Simulation summary

- NOY2 (space group R-3m): MACE-MPA-0 (machine-learned potential) (remark: without LO-TO splitting) highest optical phonon frequency at Γ 405 cm-1